Simulation summary

Mn2AsBr [#160]
functional: PBEsol
remark: doubtful: it includes the strain energy of another functional's geometry
energy of formation: -0.01 eV per atom

CuScSn2O6 [#146]
functional: rigid-ion Morse (force field)
lowest optical phonon at the zone centre (negative if imaginary): 77.42 cm⁻¹

SnCdZn2O4 [#6]
functional: MACE-MPA-0 (machine-learned potential)
shear modulus (Hill average): 12.39 GPa
Young's modulus (Hill average): 35.06 GPa
Poisson's ratio (Hill average): 0.414
longitudinal speed of sound in a polycrystal: 3.751 km/s
transverse speed of sound in a polycrystal: 1.434 km/s
elastic Debye temperature: 197.8 K

Hf4Sn2SiGeO16 [#47], +0.5% uniaxial deformation along [010]
functional: PBE
longest distance from Si to its first shell of neighbours: 1.950 Å
mean transverse strain: -0.087 %

LiCo2GaO4 [#12]
functional: PBEsol
volume: 9.4 Å³ per atom

RuCoSi4 [#166]
functional: PET-OMat-S (machine-learned potential)
elastic constant C44: 67.81 GPa

K3Cl2I [#187]
functional: PBE
mean electron mass: 0.44 electron masses

Sr2CaTi2O7 [#107], under biaxial strain of +2.25% in the (100) plane
functional: PBE
hole mass (harmonic mean over directions): 1.473 m_e
energy relative to the unstrained cell: 10.91 meV/atom
mean in-plane stress, positive in tension: 5.997 GPa

HgCd2S2Se [Imm2], on the lattice of HgZn2S2Se
functional: PW91
hole mass (harmonic mean over directions): 0.194 m_e

ordered Si0.5Ge0.5 [#160]
functional: PBEsol
lowest optical phonon at the zone centre (negative if imaginary): 82.26 cm⁻¹

Na2ZnHfO4 [#12]
functional: LDA
mean electron mass: 0.37 electron masses

Ga2TeSe, sheet
functional: r²SCAN
remark: doubtful
ionization potential: 5.76 eV

NbMo2ReS8, sheet, +3% biaxial strain in its plane
functional: PBEsol
calculated smallest direct gap: 1.028 eV

ordered Mg0.75Zn0.25O [#221]
functional: PBE
calculated band gap: 2.53 eV

HgZn2Pb [F-43m]
functional: PBEsol
volume: 21.3 Å³ per atom

Ta2RuCo [#123]
functional: MACE-MPA-0 (machine-learned potential)
remark: not the ground state; without LO-TO splitting
top optical phonon: 155 cm⁻¹

Sn5O6 [#14]
functional: rev-vdW-DF2
shortest distance from O to its first shell of neighbours: 2.089 Å
longest distance from O to its first shell of neighbours: 2.152 Å

NbWMo2S8 [#44], (010) in-plane biaxial strain of +1%, no out-of-plane cell relaxation
functional: r2SCAN+D3(BJ)
density of states within about 0.4 eV of the Fermi level: 0.208 states/eV per atom
energy relative to the unstrained cell: 3.206 meV/atom
mean in-plane stress, positive in tension: 2.754 GPa

MgGeN2 [P3m1], +2.25% shear strain between [1-100] and [0001]
functional: r²SCAN
energy relative to the unstrained cell: 1.143 meV/atom
shear stress: 1.367 GPa

Co2NiPt [I4/mmm], on the lattice of Co2NiCu
functional: LDA (VWN)
net moment: 1.02 μB per atom

Ge2ZrNbO6 [#123]
functional: PBEsol
density: 5.381 g/cm³
mean distance to the nearest neighbour: 2.153 Å
lattice constant a: 4.038 Å
lattice constant c: 8.052 Å
mean distance from the Nb site to its 6 nearest neighbours: 1.996 Å

Ru2Co3Cu5 [P-6m2], +1% biaxial strain in the (10-10) plane
functional: PBE
lattice constant c: 20.91 Å
density: 9.402 g/cm³
mean distance to the nearest neighbour: 2.565 Å
shortest distance from Cu to its first shell of neighbours: 2.576 Å
longest distance from Cu to its first shell of neighbours: 2.631 Å
strain normal to the (10-10) plane: -0.818 %

MnFe3Pt2Pd2 [#47], -2.4% uniaxial deformation along [100]
functional: MACE-MPA-0 (machine-learned potential)
volume: 14.1 Å³ per atom

Au3In4Sn2 [#164], P-3m1-type order, 67% pairs of dissimilar atoms
functional: PBEsol
volume: 23.8 Å³ per atom

aluminum telluride, freestanding sheet
functional: PBE
calculated band gap: 0.00 eV

ZrCl3 [P63/mcm], -0.75% uniaxial strain along [1-100]
functional: PBE+D3(BJ)
remark: doubtful
density of states within about 0.2 eV of the Fermi level: 0.385 states/eV per atom

Heusler TiAlRu2 [Fm-3m]
functional: PBEsol
lowest optical phonon at the zone centre (negative if imaginary): 191.8 cm⁻¹

gamma-silicon nitride [#227]
functional: PBEsol
lattice constant a: 7.746 Å
density: 4.009 g/cm³
mean distance to the nearest neighbour: 1.807 Å
experimental value: a = 7.8 Å (γ, powder, X-ray diffraction), density = 4.03 g/cm³ (γ, spinel)

ZrMoN2 [#187]
functional: PBEsol
energy of formation: -1.07 eV per atom

C5Si3 [#156]
functional: PBEsol
volume: 9.1 Å³ per atom

TaTiSi [F-43m]
functional: MS2
volume: 19.1 Å³ per atom

BaSr2Ti3O9 [#123]
functional: PBEsol
mean electron mass: 0.55 electron masses